crystal & space group & case & method & remark & result & measured \\
\hline
InAl5N6 & R3 & - & SevenNet-l3i5 (machine-learned potential) & - & volume 11.4 Å³ per atom & - \\
PtCoFe$_2$ & Amm2, no. 38 & - & MACE-MPA-0 (machine-learned potential) & - & lowest optical phonon at the zone centre (negative if imaginary) 88.82 cm⁻¹ & - \\
AlGaN$_2$ & P3m1, no. 156 & - & HSE06@PBE & - & calculated band gap 4.22 eV & - \\
SnGeSi$_6$ & P-42m, no. 111 & - & PET-OMat-S (machine-learned potential) & without LO-TO splitting & highest zone-center phonon 461 cm⁻¹ & - \\
Ge$_4$TeSe$_3$ & R3m, no. 160 & ε_[0001] = +2.4%, uniaxial & PET-MAD-S 1.6 (machine-learned potential) & doubtful: it relaxed to a cell whose proportions differ from the given one's by over 8% & volume 25.7 Å³ per atom & - \\
Dy1 Ge5 Ni8 & Pmmn, #59 & - & PBE & - & lattice constant a 3.679 Å; lattice constant b 10.63 Å; lattice constant c 9.993 Å & - \\
GeTeO$_4$ & Cmmm, no. 65 & - & PBEsol & - & static dielectric constant 167.3 & - \\
V$_2$Ti$_3$Ge$_3$ & P6$_3$/mcm, no. 193 & - & MACE-MPA-0 (machine-learned potential) & - & elastic constant C44 58.57 GPa; Poisson's ratio (Hill average) 0.304; longitudinal speed of sound in a polycrystal 6.371 km/s; transverse speed of sound in a polycrystal 3.383 km/s; elastic Debye temperature 454.5 K & - \\
TlCsAs$_2$F$_{12}$ & P-1, no. 2 & (001)-plane biaxial strain: -3.6% & WC & doubtful & hole mass (harmonic mean over directions) 5.534 m_e & - \\
TaNb2N3 & R32 & -1% biaxial strain in the (0001) plane & PET-MAD-S 1.6 (machine-learned potential) & without LO-TO splitting & highest zone-center phonon 586 cm⁻¹ & - \\
3C-SiC & F-43m, no. 216 & under biaxial strain of +1% in the (111) plane, other dimensions fixed & HSE06@PBE & - & calculated band gap 2.22 eV & unstrained SiC (3C, F-43m): band gap 2.3 eV (indirect) \\
MgCd$_3$Te$_2$Se$_2$ & Pm, no. 6 & - & HSE06@PBE & - & calculated smallest direct gap 1.235 eV & - \\
HfZrSe4 & C2/m & +1.5% biaxial strain in the (100) plane, other dimensions held & PBE+D3(BJ) & - & lowest optical phonon at the zone centre (negative if imaginary) 56.14 cm⁻¹ & - \\
In3PAsSb & P3m1 & - & LDA & - & volume 28.9 Å³ per atom & - \\
ZrHf$_2$Se$_6$ & P-3m1, no. 164 & - & HSE06@PBE & - & calculated band gap 0.96 eV & - \\
Sn4GeSi7 & Pm & -3% biaxial strain in the (001) plane & GFN1-xTB (tight binding) & - & volume 24.2 Å³ per atom & - \\